DFT results

compound & symmetry & case & theory & remark & result \\
\hline
NiAl & Pm-3m & kink in the step along [1-11] on the (110) surface, unreconstructed, from the vicinal (6 5 -2) surface with kinks 8.3 Å apart and terraces 7.7 Å wide, the sort of kink that has 0.5 fewer Al atoms than the crystal and its terraces would have, mean over the Al atoms with 10 neighbours within 2.98 Å & DFT (PBEsol) & - & atomic shift from the bulk-truncated position perpendicular to the vicinal plane (positive toward the vacuum) 0.10 Å; average change from bulk in the lengths of bonds to neighboring atoms 0.5 % \\
barium titanium oxide BaTiO$_{3}$ & P4mm & (001) slab, tetragonal perovskite structure, 16.5 Å slab, relaxed in the 1×1 cell, cut between atomic planes 1.97 Å apart, with O outermost on one side and Ba on the other, on the side cut with Ba outermost, for the Ti atom 1.87 Å below the outermost atom & DFT (r2SCAN) & in r2SCAN the structure is unstable, or nearly so, even before it's strained; may depend on the slab's thickness & outward displacement from the ideal bulk position -0.07 Å; in-plane displacement from the bulk position 0.00 Å; partial charge from Bader analysis 2.27 e; d$_{min}$(Ti-O) 1.866 Å \\
LiF & Fm-3m & (211) surface, 15.5 Å slab, relaxed in the 1×1 cell, cut between atomic planes 0.81 Å apart, with Li and F outermost on both sides, for the outermost Li atom & DFT (r2SCAN) & the clean faces are a reconstruction, which may need heat to form & outward displacement from the ideal bulk position 0.42 Å; in-plane displacement from the bulk position 2.91 Å; partial charge from Bader analysis 0.90 e; d$_{min}$(Li-F) 1.734 Å \\
Al & Fm-3m & kink in the step along [011] on the (100) surface, unreconstructed, from the vicinal (29 -5 3) surface with kinks 11.4 Å apart and terraces 10.3 Å wide, mean over the Al atoms with 10 neighbours within 3.41 Å & DFT (PBEsol) & - & atomic shift from the bulk-truncated position perpendicular to the vicinal plane (positive toward the vacuum) 0.08 Å; average change from bulk in the lengths of bonds to neighboring atoms 0.4 % \\
Co & P63/mmc & step along [0001] on the (10-10) surface, unreconstructed, terrace ending in a close pair of planes, one layer high, from the vicinal (4-1-30) surface with terraces 8.6 Å wide, second lowest-energy edge termination in PBEsol, whose least coordinated atom is Co with 5 neighbours, for the Co atom with 11 neighbours within 2.92 Å & DFT (PBEsol) & - & atomic shift from the bulk-truncated position perpendicular to the vicinal plane (positive toward the vacuum) 0.06 Å; average change from bulk in the lengths of bonds to neighboring atoms 0.1 %; centre of gravity of the occupied d states referenced to the Fermi energy -2.18 eV; atomic magnetic moment 1.65 Bohr magnetons \\
ScN & Fm-3m & (100) surface, 15.7 Å slab, relaxed in the 1×1 cell, cut between atomic planes 2.25 Å apart, with Sc and N outermost on both sides, for the N atom 2.18 Å below the outermost atom & DFT (r2SCAN) & - & outward displacement from the ideal bulk position 0.01 Å; in-plane displacement from the bulk position 0.00 Å; partial charge from Bader analysis -1.86 e; d$_{min}$(N-Sc) 2.178 Å \\